Calculations on orthorhombic Cr2 Ge4 Sc2 V1 in #62 with DFT (r2SCAN) yield a cell volume per atom of 16.4 Å³ per atom.
With r²SCAN+rVV10, we obtain for monoclinic Al1 As3 Cd1 Ge1 in #5 a theoretical electronic band gap of 0.75 eV.
Calculations on orthorhombic Mn1 O6 Y3 in #36 with r²SCAN+U yield a largest site-resolved magnetic moment of 3.16 μB, a magnetisation μ_0M of 0.00 T and an energy of the lowest non-ferromagnetic order relative to the ferromagnetic state of -2 meV per magnetic atom.
With DFT (r2SCAN), we obtain for the (2-11) surface of YPd4Au7 in P-1 an E_surf of 1.05 J m-2.
Calculations on AlGe in P4/mmm with DFT (r2SCAN) yield a density of 4.32 g/cc, an energy above the convex hull of competing phases of 317 meV atom⁻¹, an E_coh per atom of 3.42 eV per atom and a DOS at the Fermi level of 0.45 per eV per atom.
With DFT (r2SCAN), we obtain for tetragonal Au1 Mn1 in #123 a formation energy from the elements of -0.34 eV per atom.
With DFT (r2SCAN), we obtain for monoclinic N5 Nb1 Ni1 Ti2 in #12 a formation energy from the elements of -1.11 eV per atom.
With DFT (r2SCAN), we obtain for monoclinic B4 F16 K1 Rb3 in #6 a formation energy from the elements of -3.25 eV per atom.
Calculations on a (102)-oriented surface of tetragonal Al1 B2 Fe5 in #140 with DFT (r2SCAN) yield an E_surf of 2.26 J m-2.
With DFT (r2SCAN), we obtain for Ti9N in R-3m a bulk modulus of 101 GPa.
With r²SCAN+U, we obtain for triclinic Mg1 O5 Sc1 Ta1 in #2 a magnetic moment of 0.00 μB/atom.
With r²SCAN+rVV10, we obtain for a (321)-oriented surface of Th3P4-type Th₃As₄ an E_surf of 1.38 J m-2.
Calculations on monoclinic Bi2 Sb1 Te6 Y1 in #12 with r²SCAN+rVV10 (remark: without spin-orbit coupling) yield a theoretical electronic band gap of 0.67 eV.
With r²SCAN+rVV10, we obtain for Zr2WO7 in C2/m a density of 5.53 g/cc, an energy above the convex hull of competing phases of 164 meV atom⁻¹ and an E_coh per atom of 7.08 eV per atom.
With DFT (r2SCAN), we obtain for hexagonal Mn4 Mo1 Ru3 in #187 (remark: the magnetic order is undecided) a magnetic moment of 0.01 μB/atom.
With r²SCAN+rVV10, we obtain for monoclinic As2 C1 Ca5 in #14 a density of 3.03 g/cc, an energy above the convex hull of competing phases of 64 meV atom⁻¹ and an E_coh per atom of 3.99 eV per atom.